First-principles data

crystal & space group & system & method & remark & result \\
\hline
zinc-blende Ge$_{0.5}$Si$_{0.5}$ & - & point defect $\mathrm{Y_{Ge}}$ & DFT-HSE06 & not converged with the cell's size; a charge may not be stable; not checked against measurements & transition level ε(1+/0) measured from the VBM 0.17 eV; donor ionization energy (1+/0) 0.92 eV; acceptor ionization energy (0/1-) 0.23 eV; transition level ε(0/1-) measured down from the CBM 0.86 eV \\
diamond cubic elemental silicon & Fd-3m & $\mathrm{Sn_{Si}}$-$\mathrm{N_{Si}}$, ground-state structure at each charge state q & DFT-r2SCAN & - & acceptor ionization energy (0/1-) 0.70 eV; pressure coefficient of ε(0/-1) − E$_{V}$ -8 meV/GPa; rate of change with pressure of E$_{C}$ − E$_{T}$ for the (0/-1) level -10 meV/GPa \\